Simulation summary

compound & space group & case & functional & remark & result \\
\hline
MgZn6O7 & Cm & neutral O vacancy (site 2 of 7), 28-atom cell & PBEsol & - & calculated maximum bandgap in the neighbourhood of the Fermi energy 1.671 eV; calculated energy gap between occupied and unoccupied states 1.671 eV \\
CrPt2Pd & P4/mmm & Mn substituting for Cr, 1 in 8 & r2SCAN & - & DOS near E$_{F}$ (about ±0.4 eV) 1.121 states/eV per atom; DOS spin polarization near E$_{F}$ 40.26 %; maximum local spin moment 4.202 μ_B \\
Sn$_{2}$BaGe & I$\bar{4}$2m, No. 121 & - & PBEsol+D3(BJ) & - & DOS near E$_{F}$ (about ±0.4 eV) 0.492 states/eV per atom \\
CaZn2AlSi & - & (100) film, about 12 Å thick ({100} on the underlying tetragonal axes), with Ba for the outermost Ca & vdW-DF-cx & doubtful & DOS near E$_{F}$ (about ±0.2 eV) 0.345 states/eV per atom \\